With PBEsol+D3(BJ), we obtain for Na2BrF (P4/mmm) (remark: doubtful: the cell and its end members may not have kept one structure) a ΔH_mix relative to NaF (Fm-3m) and NaBr (Fm-3m) of 221.2 meV per atom.